Crystal	System	Method	Remark	Log10 of the reaction probability per collision from the gas (300 °C, if the layer doesn't block it)
the reaction N2H4* → 2 NH2* on Mo(110) precovered with 2.7 CH2CHCH2 per nm²	1.12 nm² cell	harmonic transition-state theory on RPBE//rev-vdW-DF2	any barrier to entering the layer is left out	-3.6
reaction Ru(C6H6)(chd)* → Ru(C6H6)* + chd* on Ru(0001) precovered with 7.5 O per nm²	1.59 nm² cell, chd: 1,3-cyclohexadiene	harmonic transition-state theory on RPBE//rev-vdW-DF2	may be too fast, as any rise to the separated fragments isn't counted	-43.0
reaction Rh(C2H4)2(Cp)* → Rh(C2H4)(Cp)* + C2H4* on Rh(111) precovered with 3.8 NH per nm²	1.57 nm² cell	harmonic transition-state theory on RPBE//rev-vdW-DF2	any barrier to entering the layer is left out; only an estimate, as no saddle converged; may be too fast, as any rise to the separated fragments isn't counted	-17.6
N2H4(ads) → NH2NH(ads) + H(ads) on Ir(111) at a F precoverage of 7.8 nm⁻²	slab cell with a surface area of 1.03 nm²	harmonic transition-state theory on RPBE//rev-vdW-DF2	the barrier may be too high, as the path starts above the reactants' lowest state; any barrier to entering the layer is left out	0.0